Calculated properties

amorphous InGaZnO4 of low density (5.24 g/cm³), O atom (bonded to 1 In, 1 Ga and 1 Zn; 3.03 Å from the defect) at an O vacancy holding two H (charge +2; as one H on metal and a hydroxyl; the missing O was bonded to 2 Ga and 1 Zn; nearest metals Ga at 1.9 Å, Ga at 1.9 Å, Zn at 2.6 Å, In at 3.6 Å and Ga at 3.8 Å) by LAK on r2SCAN geometries (remark: such values missed their lab check; a learned potential made the glass) -> ¹⁷O NMR quadrupolar coupling parameter C_Q 4.94 MHz